Calculated properties

Q: What does RPBE on r2SCAN geometries give for Mo on Ta's site in amorphous Ni50Ta50 (mean over sites) (remark: not checked against measurements; a learned potential made the glass; only 2 sites gave a value; sites were chosen for an easy hop of the host's atom)?
A: The vacancy binding energy, Eb, with a neighbouring Ta vacancy (positive if attractive) is -0.43 eV and the migration energy for exchange with a neighbouring Ta vacancy is 0.32 eV.

Task: estimate the PBEsol on r2SCAN geometries result for Zr on Ta's site in amorphous Ru50Ta50 (mean over sites) (remark: not checked against measurements; a learned potential made the glass; only 2 sites gave a value; sites were chosen for an easy hop of the host's atom).
Answer: vacancy binding energy, Eb, with a neighbouring Ta vacancy (positive if attractive) 0.27 eV and migration energy for exchange with a neighbouring Ta vacancy 0.46 eV

Q: What does RPBE on r2SCAN geometries give for Mg on Ta's site in amorphous TaN (mean over sites) (remark: not checked against measurements; a learned potential made the glass; only 2 sites gave a value; sites were chosen for an easy hop of the host's atom)?
A: The vacancy binding energy, Eb, with a neighbouring Ta vacancy (positive if attractive) is 0.40 eV and the Q − Q_self for the vacancy hop, with Ta as the self-diffusing atom (barrier difference less binding) is -2.05 eV.

Q: What does RPBE on r2SCAN geometries give for substitutional Na on the Ta site in amorphous Ta75Si25 (site average) (remark: not checked against measurements; a learned potential made the glass; only 1 site gave a value; sites were chosen for an easy hop of the host's atom)?
A: The vacancy binding energy, Eb, with a neighbouring Ta vacancy (positive if attractive) is 0.48 eV, the migration energy for exchange with a neighbouring Ta vacancy is 0.12 eV and the Q − Q_self for the vacancy hop, with Ta as the self-diffusing atom (barrier difference less binding) is -1.14 eV.

Q: What does PBEsol on r2SCAN geometries give for substitutional Ge on the Ta site in amorphous Ta36Si14N50 (site average) (remark: not checked against measurements; a learned potential made the glass; only 1 site gave a value; sites were chosen for an easy hop of the host's atom)?
A: The vacancy binding energy, Eb, with a neighbouring Ta vacancy (positive if attractive) is -0.03 eV, the migration energy for exchange with a neighbouring Ta vacancy is 0.81 eV and the Q − Q_self for the vacancy hop, with Ta as the self-diffusing atom (barrier difference less binding) is -0.14 eV.

Task: estimate the PBEsol on r2SCAN geometries result for substitutional Be on the Ta site in amorphous Ta2N (site average) (remark: not checked against measurements; a learned potential made the glass; only 2 sites gave a value; sites were chosen for an easy hop of the host's atom).
Answer: vacancy binding energy, Eb, with a neighbouring Ta vacancy (positive if attractive) 0.39 eV and Q − Q_self for the vacancy hop, with Ta as the self-diffusing atom (barrier difference less binding) -0.64 eV

Q: What does RPBE on r2SCAN geometries give for substitutional Mg on the Ta site in amorphous Ta50N32O18 (site average) (remark: not checked against measurements; a learned potential made the glass; sites were chosen for an easy hop of the host's atom)?
A: The vacancy binding energy, Eb, with a neighbouring Ta vacancy (positive if attractive) is 0.22 eV.

Task: estimate the DFT-r2SCAN result for substitutional Re on the Ta site in amorphous TaN (site average) (remark: not checked against measurements; a learned potential made the glass; some hops differ from the host atom's; sites were chosen for an easy hop of the host's atom).
Answer: vacancy binding energy, Eb, with a neighbouring Ta vacancy (positive if attractive) -0.25 eV

Task: estimate the PBEsol on r2SCAN geometries result for substitutional Al on the Ta site in amorphous TaC (site average) (remark: not checked against measurements; a learned potential made the glass; some hops don't start from their lowest state; only 2 sites gave a value; sites were chosen for an easy hop of the host's atom).
Answer: vacancy binding energy, Eb, with a neighbouring Ta vacancy (positive if attractive) -0.05 eV and Q − Q_self for the vacancy hop, with Ta as the self-diffusing atom (barrier difference less binding) -1.19 eV

Q: What does RPBE on r2SCAN geometries give for substitutional Si on the Ta site in amorphous Cu50Ta50 (site average) (remark: not checked against measurements; a learned potential made the glass; only 1 site gave a value; sites were chosen for an easy hop of the host's atom)?
A: The vacancy binding energy, Eb, with a neighbouring Ta vacancy (positive if attractive) is -0.33 eV and the migration energy for exchange with a neighbouring Ta vacancy is 0.46 eV.

Q: What does DFT-r2SCAN give for substitutional Ru on the Ta site in amorphous TaN (site average) (remark: not checked against measurements; a learned potential made the glass; some hops differ from the host atom's; some hops don't start from their lowest state; sites were chosen for an easy hop of the host's atom)?
A: The vacancy binding energy, Eb, with a neighbouring Ta vacancy (positive if attractive) is -0.19 eV and the Q − Q_self for the vacancy hop, with Ta as the self-diffusing atom (barrier difference less binding) is -1.06 eV.

Task: estimate the DFT-r2SCAN result for substitutional Ir on the Ta site in amorphous Ta50Si20N30 (site average) (remark: not checked against measurements; a learned potential made the glass; sites were chosen for an easy hop of the host's atom).
Answer: vacancy binding energy, Eb, with a neighbouring Ta vacancy (positive if attractive) 0.11 eV, migration energy for exchange with a neighbouring Ta vacancy 1.09 eV and Q − Q_self for the vacancy hop, with Ta as the self-diffusing atom (barrier difference less binding) -0.79 eV

Q: What does RPBE on r2SCAN geometries give for substitutional Ir on the Ta site in amorphous Ta40W35Si25 (site average) (remark: not checked against measurements; a learned potential made the glass; only 2 sites gave a value; sites were chosen for an easy hop of the host's atom)?
A: The vacancy binding energy, Eb, with a neighbouring Ta vacancy (positive if attractive) is -0.06 eV, the migration energy for exchange with a neighbouring Ta vacancy is 0.91 eV and the Q − Q_self for the vacancy hop, with Ta as the self-diffusing atom (barrier difference less binding) is 0.13 eV.

Q: What does RPBE on r2SCAN geometries give for substitutional Au on the Ta site in amorphous Ta50C25N25 (site average) (remark: not checked against measurements; a learned potential made the glass; some hops don't start from their lowest state; some hops differ from the host atom's; only 2 sites gave a value; sites were chosen for an easy hop of the host's atom)?
A: The vacancy binding energy, Eb, with a neighbouring Ta vacancy (positive if attractive) is 0.07 eV.

Task: estimate the RPBE on r2SCAN geometries result for Re on Ta's site in amorphous Ta2N (mean over sites) (remark: not checked against measurements; a learned potential made the glass; sites were chosen for an easy hop of the host's atom).
Answer: vacancy binding energy, Eb, with a neighbouring Ta vacancy (positive if attractive) -0.12 eV, migration energy for exchange with a neighbouring Ta vacancy 0.48 eV and Q − Q_self for the vacancy hop, with Ta as the self-diffusing atom (barrier difference less binding) -0.06 eV

Task: estimate the RPBE on r2SCAN geometries result for substitutional Al on the Ta site in amorphous Ta4N (site average) (remark: not checked against measurements; a learned potential made the glass; some hops differ from the host atom's; sites were chosen for an easy hop of the host's atom).
Answer: vacancy binding energy, Eb, with a neighbouring Ta vacancy (positive if attractive) 0.04 eV and Q − Q_self for the vacancy hop, with Ta as the self-diffusing atom (barrier difference less binding) -0.39 eV

Task: estimate the RPBE on r2SCAN geometries result for substitutional Mg on the Ta site in amorphous Cu50Ta50 (site average) (remark: not checked against measurements; a learned potential made the glass; only 1 site gave a value; sites were chosen for an easy hop of the host's atom).
Answer: vacancy binding energy, Eb, with a neighbouring Ta vacancy (positive if attractive) 0.73 eV and migration energy for exchange with a neighbouring Ta vacancy 0.10 eV

Task: estimate the RPBE on r2SCAN geometries result for substitutional Ir on the Ta site in amorphous Ta4N (site average) (remark: not checked against measurements; a learned potential made the glass; sites were chosen for an easy hop of the host's atom).
Answer: vacancy binding energy, Eb, with a neighbouring Ta vacancy (positive if attractive) -0.08 eV, migration energy for exchange with a neighbouring Ta vacancy 1.71 eV and Q − Q_self for the vacancy hop, with Ta as the self-diffusing atom (barrier difference less binding) 0.90 eV

Task: estimate the RPBE on r2SCAN geometries result for substitutional La on the Ta site in amorphous Ta4N5 (site average) (remark: not checked against measurements; a learned potential made the glass; some hops differ from the host atom's; only 2 sites gave a value; sites were chosen for an easy hop of the host's atom).
Answer: vacancy binding energy, Eb, with a neighbouring Ta vacancy (positive if attractive) 0.43 eV and Q − Q_self for the vacancy hop, with Ta as the self-diffusing atom (barrier difference less binding) -0.15 eV

Q: What does RPBE on r2SCAN geometries give for substitutional Ru on the Ta site in amorphous Ta50N32O18 (site average) (remark: not checked against measurements; a learned potential made the glass; some hops differ from the host atom's; sites were chosen for an easy hop of the host's atom)?
A: The vacancy binding energy, Eb, with a neighbouring Ta vacancy (positive if attractive) is -0.29 eV.

Q: What does RPBE on r2SCAN geometries give for substitutional Ru on the Ta site in amorphous Ta75Si25 (site average) (remark: not checked against measurements; a learned potential made the glass; sites were chosen for an easy hop of the host's atom)?
A: The vacancy binding energy, Eb, with a neighbouring Ta vacancy (positive if attractive) is -0.01 eV, the migration energy for exchange with a neighbouring Ta vacancy is 1.11 eV and the Q − Q_self for the vacancy hop, with Ta as the self-diffusing atom (barrier difference less binding) is 0.66 eV.

Task: estimate the RPBE on r2SCAN geometries result for substitutional W on the Ta site in amorphous TaB2 (site average) (remark: not checked against measurements; a learned potential made the glass; sites were chosen for an easy hop of the host's atom).
Answer: vacancy binding energy, Eb, with a neighbouring Ta vacancy (positive if attractive) -0.05 eV, migration energy for exchange with a neighbouring Ta vacancy 1.70 eV and Q − Q_self for the vacancy hop, with Ta as the self-diffusing atom (barrier difference less binding) -0.08 eV

Task: estimate the RPBE on r2SCAN geometries result for substitutional K on the Ta site in amorphous Ta2N (site average) (remark: not checked against measurements; a learned potential made the glass; some hops differ from the host atom's; only 1 site gave a value; sites were chosen for an easy hop of the host's atom).
Answer: vacancy binding energy, Eb, with a neighbouring Ta vacancy (positive if attractive) 2.54 eV

Task: estimate the RPBE on r2SCAN geometries result for Y on Ta's site in amorphous Ta4N5 (mean over sites) (remark: not checked against measurements; a learned potential made the glass; only 2 sites gave a value; sites were chosen for an easy hop of the host's atom).
Answer: vacancy binding energy, Eb, with a neighbouring Ta vacancy (positive if attractive) 0.22 eV, migration energy for exchange with a neighbouring Ta vacancy 1.06 eV and Q − Q_self for the vacancy hop, with Ta as the self-diffusing atom (barrier difference less binding) -0.47 eV